Simulation summary

Crystal; Space group; System; Theory; Result
PbCu2S2; I4/mmm; -; PET-OMat-S (machine-learned potential); "elastic constant C44 3.65 GPa; Poisson's ratio (Hill average) 0.429; longitudinal speed of sound in a polycrystal 3.354 km/s; transverse speed of sound in a polycrystal 1.183 km/s; elastic Debye temperature 152.4 K"
SrSnNbTiO6; F-43m; (001)-plane biaxial strain: +1.5%; PBEsol; density of states within about 0.2 eV of the Fermi level 0.279 states/eV per atom
Hf3Ni2Si3; Cmcm; (010)-plane biaxial strain: +1.6%; r2SCAN; "longest distance from Ni to its first shell of neighbours 2.395 Å; strain normal to the (010) plane -1.431 %"
Pb3Co2Si4O14; C2; -; PBE+U; formation energy -2.32 eV per atom